Computed values

harmonic transition-state theory on RPBE//rev-vdW-DF2 gives the reaction SiHCl3* → SiCl3* + H* on Si-terminated MnP-type RhSi(011) (axes b < a < c) precovered with 3.8 PF3 per nm² (A = 1.58 nm²) (remark: may be too fast, as any rise to the separated fragments isn't counted; the reactant is unbound in this method, so this means little) a log10(k_f/s⁻¹) at 200 °C of -0.4, a log10(k_f/s⁻¹) at 300 °C of 1.6 and a log10(k_f/s⁻¹) at 400 °C of 3.1.
HSE06 ΔSCF gives a Si atom (bonded to 1 Br at 2.22 Å and 3 Si at 2.32 to 2.40 Å; bonded to the added Br; 0.9 Å into the Si from the interface) at a Si dangling bond (backed by three Si, a model of the Pb1 centre) with added Br (charge 0; at the interface) in a stack of SiO2/Si(001) (remark: atoms' shifts narrowly missed their lab check; one small model of the interface; the frozen core made Si's shifts 12% too large in test molecules) a ΔBE (Si 2p, same atom, with defect minus without) of 0.60 eV.
r2SCAN+rVV10 gives the Mo/o-HfO2/Mo stack in short circuit ((001)-oriented Pca2_1 film, (110)-oriented metal) (8 cation planes thick, bcc Mo strained to fit the film, abrupt single-domain model, polarization counted from cubic fluorite, with 1/2 O removed and 1/2 N added for each outermost cation at its top interface, polarized away from the top interface) (remark: not checked against measurements) a Δ(E_CBM − E_F) at the top interface relative to the stoichiometric termination of 0.15 eV.
r2SCAN+rVV10 gives the reaction O-H* + ZnEt2 → O-ZnEt* + C2H6 (first ligand exchange) on hydroxylated hexagonal La2O3(0001), with 10.0 OH per nm² (1.20 nm² cell) (remark: not checked against measurements) an adsorption energy before reaction (negative if bound) of -1.28 eV, a net reaction energy including product desorption, from separated reactants to separated products of -1.72 eV, an energy change from separated reactants to products still adsorbed on the surface of -2.09 eV and a desorption energy of the gas-phase product of 0.37 eV.
PBE0-D3(BJ) on r2SCAN+rVV10 geometries gives the reaction Si-O + HF → Si-F + H-O of one molecule with one Si-O bond in non-crystalline Na2Si2O5 (for one 1.57 Å Si–O bond chosen for a low-energy transition state, attacked Si bonded to 4 O, leaving O bonded to 1 Si and 3 Na at 99°, 101° and 116° to that bond) (remark: the same calculation in r2SCAN+rVV10 missed its lab check on reaction energies; a learned potential made the glass; other bonds change too; the search is unsure in glasses with a metal; the molecule falls apart with no barrier; the attacked bond doesn't fully break) a ΔE_rxn (vs. free molecule + empty glass, negative = favourable) of -0.86 eV.
r2SCAN meta-GGA predicts that (111) cleavage through a layer of substitutional F on Si sites in CoSi2 (No. 225) (fluorite prototype, 2.05 F/nm² or 1 per 4 primitive cells in the plane, uncharged cell, cleavage between planes with d = 1.53 Å, Si outermost on both fracture surfaces) (remark: not checked against measurements) has a change in rigid work of separation per F atom relative to the pure crystal of -1.79 eV, a maximum traction under rigid separation of 25.6 GPa and a relative change in peak traction with respect to the pure crystal of -16.8 %.
r2SCAN + a Boltzmann size-effect model gives Pd2In (No. 62) (monocrystalline, zero surface specularity, mean over crystallographic orientations) (remark: not checked against measurements; its bulk resistivity comes from a calculation that missed its lab check) a 295 K resistivity of a 5 nm-thick film of 28.7 uOhm cm, a 295 K resistivity of a 10 nm-thick film of 21.4 uOhm cm, a 295 K resistivity of a 20 nm-thick film of 17.4 uOhm cm and a 295 K resistivity of a 50 nm-thick film of 14.9 uOhm cm.
r2SCAN+rVV10 gives an O atom (bonded to O and Si of the surface) of adsorbed atomic O on α-quartz-type SiO2(10-10) with a vicinal silanol density of 7.6 per nm² (areal coverage of 0.76 per square nanometer) (remark: at best metastable, as a reacted form is lower; a bond of the surface opens) an O–O bond length to the surface of 1.49 angstrom, an O–Si bond length to the surface of 1.66 angstrom and a perpendicular height above the outermost heavy atom of the adsorbate-free substrate of -1.2 angstrom.
HSE06 on r2SCAN geometries predicts that a primary Te recoil in Sb2Te3 (tetradymite structure, primary knock-on with 6 Sb bonds, 140 atoms at 0 K, r2SCAN+rVV10 cell, initial momentum along [0.09 0.91 -1 -0.23], 41° from the nearest bonded neighbour, 0.9 Å impact parameter on the Te atom 4.3 Å ahead, recoil energy 17.2 eV, single run) (remark: not checked against measurements) has a total formation energy of the relaxed residual defects of 2.97 eV.
PBEsol on HSE06 geometries predicts that Re on Al's site in wurtzite AlN (P63mc) (charge -1, spin 5/2, about C3v symmetry, nucleus: N with 3 Al at 1.85 Å and 1 Re at 2.09 Å, 2.09 Å from the atom with the most spin) has a ¹⁴N isotropic hyperfine coupling constant of -0.59 MHz, a ¹⁴N anisotropic hyperfine constant b (A∥ = a + 2b) of -0.50 MHz, a ¹⁴N quadrupole coupling constant e²qQ/h of 0.86 MHz and an atomic spin population (Voronoi partitioning) of 0.221 electrons.
r2SCAN meta-GGA predicts that a Ga atom (bonded to 4 O; 3.51 Å from the defect) at an O vacancy (charge +2; the missing O was bonded to 2 Ga and 2 Zn; nearest metals Ga at 2.2 Å, Ga at 2.4 Å, Zn at 2.5 Å, Zn at 2.8 Å and Ga at 3.4 Å) in amorphous Ga-Zn mixed oxide with a molar Ga-to-Zn ratio of 5:1 (remark: not checked against measurements; a learned potential made the glass; without the cell's charged background, about 0.2 eV higher per unit of positive charge; with the core hole its sign may differ) has an initial-state Ga 1s core-level binding energy shift relative to the Ga average in the defect-free film of 0.27 eV and a defect-induced initial-state shift in the Ga 1s binding energy of the same atom of 0.19 eV.
r2SCAN+rVV10//rev-vdW-DF2 predicts that Ti(CH2)(CH3) adsorbed on the Si/Ti-terminated Ti5Si3(0001) surface (remark: the same calculation in rev-vdW-DF2 missed its lab check; run without spin, with rev-vdW-DF2's change with spin added; the program warned about an electronic state; some starts fell apart, so it may be short-lived) has a ΔE_f (vs. Ti(s), CH4(g), H2(g)) of 0.04 eV.